First-principles data

Within PBE, the (11-20) surface of HgZnS2 (space group P3m1, trigonal) (thickness t = 7.9 Å) is found to have an EA of 4.32 eV.

Within PET-OMat-S+D3(BJ) (machine-learned potential), a 2D sheet of In3GaTe2Se2 (space group Cm, monoclinic) (thickness 1 layer) is found to have an energy of cleavage of 0.30 J/m^2.

Within AM05, the (11-20) surface of Ba2N (space group R-3m) (7.9 Å film) (remark: doubtful: it includes the strain energy of another functional's geometry) is found to have a surface energy per unit area of 0.47 J/m^2.

Within PBE, neutral H_i in RuAl2 (space group I4/mmm, tetragonal) (27-atom supercell) (remark: doubtful) is found to have a total spin magnetic moment of the cell of 0.103 Bohr magnetons and a largest local magnetic moment (spin contribution) of 0.014 Bohr magnetons.